Calculated properties

At the r2SCAN level, KBaIr intermetallic (P4/nmm) shows a density of 4.78 g/cm³, an energy above competing phases of 569 meV/atom, a cohesive energy of 2.98 eV/atom and a states at Fermi level of 0.62 per eV per atom.